Calculations on the reaction Mo(CH2CHCH2)Cp(CO)2* → MoCp(CO)2* + CH2CHCH2* on Mo(321) precovered with 1.8 CH2CHCH2 per nm² (1.67 nm² cell) with r2SCAN+rVV10//rev-vdW-DF2 (remark: the same calculation in rev-vdW-DF2 missed its lab check on clean surfaces' barriers; the barrier may be far too high, as the path may not begin at the reactant's lowest pose; the layer rearranges into a higher form than its reference, and a lower one may exist; the search may have missed a lower arrangement of the layer; the saddle is mainly another motion than the bond's breaking) yield an apparent activation energy relative to the gas-phase reactant of -4.78 eV. Calculations on Te incorporated on the O sublattice in bixbyite In2O3 in Ia-3 (charge +1, spin 1/2, about C1 symmetry, nucleus: O with 4 In at 2.14 to 2.28 Å, 3.36 Å from the atom with the most spin) with PBEsol on HSE06 geometries (remark: this charge is never the stable one) yield an isotropic ¹⁷O hyperfine constant A_iso of -45.0 MHz, a ¹⁷O anisotropic HFCC A_aniso (A∥ = A_iso + 2A_aniso) of -7.85 MHz, a C_Q(¹⁷O) of -2.20 MHz and a ∫(ρ↑ − ρ↓) dV over the atom's Voronoi cell of 0.060 electrons. Calculations on the reaction SiH3N(CH3)2* → SiH2N(CH3)2* + H* on Si-terminated MnP-type RhSi(011) (axes b < a < c) precovered with 3.8 PF3 per nm² (1.58 nm² cell) with r2SCAN+rVV10//rev-vdW-DF2 (remark: the same calculation in rev-vdW-DF2 missed its lab check on clean surfaces' barriers; the layer rearranges into a higher form than its reference, and a lower one may exist; an adsorbed state may be short-lived; it may split as it lands) yield an activation energy (E_a) relative to the adsorbed reactant state of 0.04 eV. Calculations on a metal with a share of the trapped electrons at an O vacancy holding one H (charge -1; with two electrons trapped on metals) in amorphous phase of InGaZnO4 (3 K/ps quench) with LAK ΔSCF on r2SCAN geometries (remark: not checked against measurements; a learned potential made the glass; without the cell's charged background, about 0.2 eV higher per unit of positive charge; some sites may ionize in a larger cell; some sites include a lasting rearrangement of the glass; most sites are probably less stable than at charge +1) yield a mean shift in Ga 2p core-electron binding energy (ΔCEBE) across 24 sites where the atom is gallium, measured from that element's average in the defect-free film of -0.54 eV, a minimum Ga 2p core-level binding-energy shift over 24 Ga sites (relative to the Ga mean in the defect-free film) of -1.01 eV, a Ga 2p chemical shift with respect to the average Ga 2p binding energy in the defect-free film, highest of 24 sites where that atom is gallium of -0.17 eV, a mean shift in In 3d core-electron binding energy (ΔCEBE) across 23 sites where the atom is indium, measured from that element's average in the defect-free film of -0.32 eV, a minimum In 3d core-level binding-energy shift over 23 In sites (relative to the In mean in the defect-free film) of -0.61 eV and an In 3d chemical shift with respect to the average In 3d binding energy in the defect-free film, highest of 23 sites where that atom is indium of 0.14 eV. Calculations on Ar diffusion along the Σ11 symmetric tilt grain boundary of fcc Rh with boundary plane (113) and tilt axis [1-10] with RPBE (remark: the same calculation in r2SCAN missed its lab check) yield an E_m of the substitutional Ar–Rh vacancy pair along [1-10] of 2.35 eV and an E_m of the substitutional Ar–Rh vacancy pair along [33-2] of 2.76 eV. With DFT-PBEsol, we obtain for the B-doped Σ17(410)[001] symmetric tilt grain boundary in fcc Cu (one solute atom per 0.79 nm²) (remark: only its sign in r2SCAN was checked against measurements) a free-surface minus interface segregation energy per solute atom (Rice-Wang, negative = embrittling), with the most stable site on either fracture surface of 0.56 eV. With RPBE on rescaled r2SCAN geometries, we obtain for one additional C atom incorporated in an amorphous Mo2C matrix (in one cell, at the highest saddle of the easiest endless path, with nearby atoms C 1.41, Mo 2.02, Mo 2.11, Mo 2.22, Mo 2.32, Mo 2.46 Å away, without zero-point energy) (remark: not checked against measurements; a most stable site has a host atom moved to another place, and a lower one may have been missed; exchange with the host's own atoms wasn't searched, and may be easier; for H in metallic glasses such barriers are mostly above the measured ones; a learned potential made the glass) an activation energy for diffusion of 2.56 eV. With HSE06 ΔSCF on r2SCAN geometries, we obtain for an In atom (neighbours O at 2.08, 2.25, 2.26, 2.27 and 2.29 Å; H at 1.97 Å; nearest metal Zn at 2.91 Å; 1.97 Å from the defect) at an O vacancy holding one H (charge -1; as H on metal; the missing O was bonded to 3 In and 1 Zn; nearest metals In at 2.0 Å, In at 2.1 Å, Zn at 2.4 Å, Zn at 3.2 Å and Zn at 3.2 Å) in amorphous In-Ga-Zn oxide (In:Ga:Zn = 2:1:3) (remark: not checked against measurements; a learned potential made the glass; it may ionize in a larger cell; metals trap two of the electrons, and in HSE06 such forms are almost never as stable as charge +1; includes a lasting rearrangement of the glass; without the cell's charged background, about 0.2 eV higher per unit of positive charge) an In 3d XPS binding energy shift vs. the mean over In atoms in the defect-free film of -0.01 eV. With DFT (r2SCAN), we obtain for Sc on Si's site at the C core of the basal 90° Shockley partial in SiC in P63mc (4H polytype, Burgers vector 1/3⟨1-100⟩, line along ⟨11-20⟩, glide plane (0001), core structure: glide set, with the single-period reconstruction, one defect per 12.3 Å of line) (remark: this method missed its lab check in Si) a binding energy to the dislocation (positive = attractive) at a Fermi level 0.51 eV above the VBM of 1.64 eV and a binding energy to the dislocation (positive = attractive) at a Fermi level 2.07 eV above the VBM of 1.17 eV. Calculations on vacancy-mediated Pt diffusion in Re in P63/mmc (on Re's site, paired with a vacancy of Re) with DFT (r2SCAN) (remark: not checked against measurements) yield a barrier to long-range 3D migration of 2.26 eV, an E_saddle,max (solute hops) − E_min (solute–vacancy pair) of 2.26 eV and a solute–vacancy binding energy (positive = attractive) of 0.10 eV. Calculations on an O atom (bonded to 4 In; 3.95 Å from the defect) at interstitial H (charge -1; as H on metal; nearest metals Zn at 1.7 Å, In at 1.8 Å, In at 2.8 Å, In at 2.8 Å and Ga at 3.4 Å) in amorphous InGaZnO_x (In/Ga/Zn molar ratio 3/1/2) with DFT (r2SCAN) (remark: such values missed their lab check; a learned potential made the glass; usually not the lowest form at this charge) yield a ¹⁷O quadrupole coupling constant (C_Q) of 3.52 MHz and a η_Q of 0.31. With r2SCAN+rVV10//rev-vdW-DF2, we obtain for CH3CHCH2 on Al/Ru-terminated RuAl(110) (remark: the same calculation in rev-vdW-DF2 missed its lab check; the slab's lower magnetic state isn't used) an adsorption energy E_ads (negative = bound) of -1.55 eV and a formation energy referenced to gas-phase CH4 and H2 of 1.61 eV. Calculations on the reaction SiH3CH3* → SiH2CH3* + H* on Ni/Si-terminated NiSi(111) precovered with 1.9 dmap per nm² (1.54 nm² cell, dmap: 1-dimethylamino-2-propoxide) with r2SCAN+rVV10//rev-vdW-DF2 (remark: the same calculation in rev-vdW-DF2 missed its lab check on clean surfaces' barriers; an adsorbed state may be short-lived; the layer has a lower arrangement that the search missed; the saddle has no imaginary mode on a rigid slab; the barrier may be too low, as DFT didn't follow the whole path; the top lies below the separated reactants or products) yield an activation energy (E_a) relative to the adsorbed reactant state of -0.14 eV. Calculations on one H atom on a free-standing h-BN sheet, one layer thick, with a 21.8° tilt boundary of pentagonal and heptagonal rings containing B–B bonds (the relaxed defect's two sides differ, and one is called the upper, where it lands from above) with RPBE-D3(0) on r2SCAN+rVV10 geometries yield a total magnetic moment of 1 μ_B. With HSE06 on r2SCAN geometries, we obtain for an O atom (bonded to 3 Ga; 3.38 Å from the defect) at an O vacancy holding one H (charge -1; as H on metal; the missing O was bonded to 1 In and 2 Ga; nearest metals In at 1.8 Å, Ga at 1.8 Å, Ga at 2.4 Å, Ga at 3.2 Å and Ga at 3.3 Å) in amorphous InGaZnO_x (In/Ga/Zn molar ratio 1/4/1) (remark: such values missed their lab check; a learned potential made the glass; metals trap two of the electrons, and in HSE06 such forms are almost never as stable as charge +1; the sign means little, as η is near 1) a ¹⁷O quadrupole coupling constant (C_Q) of 4.26 MHz. Calculations on an O atom (neighbours Ga at 1.83 Å (which has 4 O), Ga at 2.01 Å (5 O), Ga at 2.10 Å (5 O); 2.22 Å from the defect) at an O vacancy (charge +2; the missing O was bonded to 3 Ga; nearest metals Ga at 1.8 Å, Ga at 2.5 Å, Ga at 2.5 Å, Ga at 2.5 Å and Ga at 3.1 Å) in amorphous Ga2O3 (a-Ga2O3) (1 eV broadening, energy scale calibrated to ZnO's measured peak) with LAK with a full core hole on r2SCAN geometries (remark: such values missed their lab check; a learned potential made the glass; includes a lasting rearrangement of the glass) yield an oxygen K-edge XAS onset (0.25 Mb cross-section threshold) of 532.06 eV, an intensity-weighted mean energy of the O K-edge absorption (528–548 eV) of 538.31 eV, an energy position of peak 1 of 4 in the O K-edge X-ray absorption near-edge structure of 534.0 eV, a position of the 2nd of 4 oxygen K-edge absorption peaks of 538.1 eV, an energy position of peak 3 of 4 in the O K-edge absorption spectrum of 540.4 eV and an O K-edge XAS peak position (4th of 4 peaks) of 543.8 eV.